Calculated properties

| Crystal | Space group | Theory | V/N [Å³ per atom] |
|---|---|---|---|
| Mg2Co12B7 | Pm | r2SCAN | 9.4 |
| RbBe2PuCl8 | R-3, rhombohedral | r2SCAN+rVV10 | 24.8 |
| YZrIn2 | Cmmm | r2SCAN | 24.0 |
| Sc6MnAl2 | P-62m, hexagonal | r2SCAN | 21.7 |
| Yb3Rh4Ge13 | Pm-3n, cubic | r2SCAN | 18.0 |
| NpIClF | R3m, rhombohedral | r2SCAN+rVV10 | 26.6 |
| Mg4Ga2N | I41/amd, tetragonal | r2SCAN | 16.1 |
| SrAuZn | P-6m2, hexagonal | r2SCAN | 25.1 |
| Bi2RhS4 | C2/m, monoclinic | r2SCAN | 22.6 |
| KRhIO6 | P312, trigonal | r2SCAN | 15.4 |
| CaPb(CO3)2 | R-3, rhombohedral | r2SCAN | 13.4 |
| Cr3SeI4Cl3 | P3m1 | r2SCAN+U+rVV10 | 28.5 |